{"formula": "SiO2 (amorphous, low density)", "case": "reaction Si-O + HF → Si-F + H-O of one molecule with one Si-O bond, at one 1.62 Å bond picked as typical, with the attacked Si bonded to 4 O, and the leaving O to 2 Si at an angle of 129° to the bond, in the product", "xc": "r2SCAN+rVV10", "remark": "the glass is a bond-switching model", "distance from the attacked Si to the leaving O [Å]": 3.00, "distance from the attacked Si to the molecule's F [Å]": 1.59, "distance from the molecule's F to the transferred H [Å]": 2.04, "distance from the leaving O to the transferred H [Å]": 0.96}
{"formula": "carbon-doped oxide (SiCOH) with two CH3 for every three Si (amorphous Si27C18O45H54 model)", "case": "reaction Si-O + H2O → Si-OH + H-O of one molecule with one Si-O bond, at one 1.64 Å bond picked for a low product, with the attacked Si bonded to 3 O and 1 C, and the leaving O to 2 Si at an angle of 140° to the bond, in the product", "xc": "r2SCAN+rVV10", "remark": "the glass is a bond-switching model", "distance from the attacked Si to the leaving O [Å]": 3.68, "distance from the attacked Si to the molecule's O [Å]": 1.65, "distance from the molecule's O to the transferred H [Å]": 1.76, "distance from the leaving O to the transferred H [Å]": 0.98}